Simulation summary

According to HSE, an O vacancy with added H near the interface of amorphous SiO2 on amorphous InGaZnO4 (model 2) (0.5 Å into the amorphous InGaZnO4 from interface 2) (remark: one site in one model; the defect moves or rebonds away from this site; a lower structure may be missing; not checked against measurements) has a binding energy (positive if bound) relative to interstitial H 5.0 Å into the amorphous SiO2 (Fermi level at the CBM of amorphous InGaZnO4) of 0.45 eV.